First-principles data

## SbH3 adsorbed on hydroxylated α-Al2O3(0001), with 15.3 bridging OH per nm², coverage 0.73 per nm², intact
r²SCAN+rVV10 results
remark: not checked against measurements
binding energy to the surface (negative if bound): -0.41 eV